[HSE06] zinc-blende BeTe (110)/tetragonal Ga2AsP (112) [zincblende (110)] junction, lattice match 2 (remark: not checked against measurements): valence band offset Ev(BeTe) − Ev(Ga2AsP) = 0.07 eV, conduction band offset Ec(BeTe) − Ec(Ga2AsP) = 0.68 eV